{"compound": "Nb(110) + 13.0 S/nm² (adsorbed on the bare surface)", "system": "0.92 nm² slab cell", "method": "r2SCAN+rVV10", "remark": "a rebuilt layer, which a real surface needn't reach; from a provisional projection", "average back-bond ICOHP to Nb before surface modification (bonds that stay intact, surface Nb that receives 1 added S) [eV]": -1.90, "⟨ICOHP⟩ of intact Nb–Nb backbonds, after modification, surface Nb with 1 added S [eV]": -1.72}